DFT results

| Compound | Symmetry | System | Method | Remark | Result |
|---|---|---|---|---|---|
| CKNSe | P2$_{1}$/c | substitutional cesium impurity at the potassium site, on 1 of 8 sublattice sites | GGA-PBEsol | doubtful: the cell isn't fully relaxed | ΔE$_{sub}$ -0.10 eV |
| Ag3SF2 | Immm | (010) surface, 7.3 Å film | optB88-vdW | doubtful: it includes the strain energy of another functional's geometry | E$_{surf}$ 0.50 J m⁻² |